Computed values

With HSE06 ΔSCF on r2SCAN geometries, we obtain for an O atom (neighbours Ga at 1.86 Å (which has 4 O), Ga at 1.90 Å (4 O), Zn at 2.10 Å (4 O)) in amorphous InGaZnO4 (cooled at 270 K/ps) (defect-free, quenched sample 8) (remark: not checked against measurements; a learned potential made the glass) a core-level O 1s binding-energy shift (relative to its element's mean in the defect-free film) of 0.78 eV.
Calculations on an O atom (bonded to 3 Hf at 2.05 to 2.12 Å; 5.5 Å into the amorphous HfO2 from the interface) in a stack of amorphous InGa3Zn2O8 with an amorphous HfO2 overlayer with PBEsol ΔSCF on HSE06 geometries (remark: atoms' shifts narrowly missed their lab check; one small model of the interface; includes this model's interface dipole) yield a core-level O 1s binding-energy shift (relative to the mean line inside the amorphous InGa3Zn2O8) of -0.84 eV, an initial-state part of the O 1s shift (relative to the mean line inside the amorphous InGa3Zn2O8) of -0.88 eV and a final-state (screening) part of the O 1s shift (relative to the mean line inside the amorphous InGa3Zn2O8) of 0.04 eV.